Computed values

When rhombohedral Al3Cu3Ag [R3m] is calculated with mBEEF, the near-Fermi-level density of states (DOS, window half-width ≈ 0.2 eV) is 0.288 states/eV per atom.

When a neutral Mn_{Co} center in tetragonal Al3Co2Mn [P4/mmm] (24-atom cell, μ_i = μ_i(pure element)) is calculated with DFT (PBEsol), the defect formation energy is 1.02 eV.

When a S_{O} center (2-fold site) in monoclinic V2Sc2O7 [C2/m] (7.14% S-doped) is calculated with PBEsol+DMFT, the largest lasting magnetic moment of any d shell in the paramagnetic regime is 1.012 μB and the largest instantaneous d-electron local moment is 1.620 μB.

When hexagonal MnSr3N3 [P63/m] is calculated with r2SCAN meta-GGA (remark: doubtful), the V/N is 19.0 Å^3/atom.

When Cl substituting for Se (site 1 of 6) in TaMo3Se6Te2 [P3m1] (1 in 18) is calculated with r2SCAN+rVV10, the highest spin magnetic moment among all atomic sites is 0.378 μB.

When MgVN2 [R-3m] is calculated with DFT (PBEsol), the longitudinal acoustic velocity (polycrystalline average) is 9.760 km/s, the aggregate shear-wave velocity V_S is 5.961 km/s and the Θ_D (elastic) is 941.9 K.

We ran HISS on the (110) face of tetragonal Cu2Ti3 [I4/mmm] (4.3 Å thick layer) and found that its calculated energy gap is 0.00 eV.

When a neutral V_{Mg} center (8-fold site) in tetragonal Pd4ZrMg3 [P4/mmm] (32-atom cell, μ_i = μ_i(pure element)) is calculated with DFT (PBEsol), the defect formation energy is 2.36 eV.

When a neutral V_{La} center in tetragonal lanthanum copper oxytelluride [P4/nmm] (32-atom cell, μ_i = μ_i(pure element)) is calculated with DFT (PBEsol), the defect formation energy is 6.94 eV.

When hexagonal AlCo3Zr2 [P63/mmc] is calculated with PBEsol+SOC, the near-Fermi-level density of states (DOS, window half-width ≈ 0.4 eV) is 0.979 states/eV per atom.

When orthorhombic MoRhO5 [Pmma] is calculated with r2SCAN meta-GGA, the V/N is 11.3 Å^3/atom.

When an isolated sheet of trigonal SnSiTe3 [P-31m] (1-layer-thick film) is calculated with HSE06 hybrid DFT (remark: doubtful), the calculated E_g (direct) is 0.407 eV.